First-principles data

| crystal | space group | case | functional | remark | result |
|---|---|---|---|---|---|
| As4BeSi2Zn | Pc | (0 1 0) face | the study of adsorption in HSE06+D4 (starting from r²SCAN's structures) | - | E_ads(H) from HSE06+D4 -0.34 eV |
| SSb2Sr4 | I-42d | (1 0 0) face, slab: large | the study of adsorption in HSE06+D4 (starting from r²SCAN+rVV10's structures) | at this coverage | E_ads(H) from HSE06+D4 0.42 eV |
| NNi2 | P4/mmm | (1 1 0) face | the study of adsorption in HSE06+D4 (starting from r²SCAN's structures) | - | E_ads(H) from HSE06+D4 -0.61 eV; HSE06-D4 adsorption energy of CO -1.32 eV; E_ads(H) − E_ads(CO) (HSE06+D4) 0.71 eV |
| CHf3N4Sc2 | I4/mmm | (0 0 1) face | the study of adsorption in HSE06+D4 (starting from r²SCAN's structures) | - | E_ads(H) from HSE06+D4 0.33 eV |